Simulation summary

Sc4Ir2Pd intermetallic [No. 166] / r2SCAN / interband imaginary permittivity ε″ at 3 eV 9.9 / interband imaginary permittivity ε″ at 5 eV 13
calcium ruthenium rhodium silicide Ca2RuRh3Si4 [No. 115] / r2SCAN / Ru quadrupolar coupling constant CQ (absolute value) 48.5 MHz / maximum ruthenium nuclear quadrupole resonance (NQR) frequency 14.6 MHz
La3Pd4Sn6 intermetallic [No. 62], recoil-free γ-ray resonance absorption by tin-119 / r2SCAN / mean IS (vs. CaSnO3 or SnO2) 1.89 mm/s
Ti4AgZn5 [P4/mmm] / r2SCAN / Ti–Zn nearest-neighbor distance 2.77 Å / Ag–Zn nearest-neighbor distance 2.78 Å
ordered RaZr0.5Ti0.5O3 [No. 225] / r2SCAN / average QTAIM charge of Ra 1.61 e / average QTAIM charge of Zr 2.61 e / average QTAIM charge of Ti 2.34 e / average QTAIM charge of O -1.36 e
C5H6N2OS [No. 14] / HSE06 / theoretical band gap 3.73 eV
La2Ni4Ga3Sn intermetallic [No. 115] / r2SCAN / DOS(EF) (with SOC) 0.69 per eV per atom
In3TeCl7 [Cm] / r²SCAN+rVV10 shifted to the HSE06 gap / real part of the refractive index at 589 nm with the electric field 12° off the a axis 2.10 / refractive index at 589 nm at 34° to the c axis 2.12 / refractive index along the b axis at 589 nm 2.12
lithium aluminum molybdenum oxide LiAlMo2O8 [No. 2] / r2SCAN / electron effective mass 10.00 m_0
francium lithium lanthanum oxide FrLiLa2O4 [No. 63] / HSE06 / theoretical band gap 4.48 eV
CaPd3Bi2 intermetallic [No. 12] / r2SCAN / unscreened plasma frequency 3.71 eV / square root of the mean-square Fermi velocity 5.26 ×10⁵ m/s / ρλ 20.2 ×10⁻¹⁶ Ω m² / min. plasma freq. 2.63 eV / plasma frequency along the direction where it is highest 4.54 eV / ρλ product along the best axis 13.5 ×10⁻¹⁶ Ω m²
Ti2PdAu intermetallic [No. 123] / r2SCAN / shear modulus G 59.0 GPa / Young's modulus 157 GPa / ν 0.33 / density 10.3 g cm⁻³ / B 154 GPa / universal elastic anisotropy (AU) 1.2